DFT results

Within hybrid DFT (HSE06), ordered Cd₀.₇₅Hg₀.₂₅S in R3m, No. 160 (+2% biaxial strain in the (11-20) plane) is found to have a calculated minimum direct band gap of 1.333 eV and a median photon energy hν for optical transitions of 6.320 eV.
Within DFT (PBEsol), Cs2TlPO4 in Imm2 is found to have a calculated minimum direct band gap of 3.763 eV.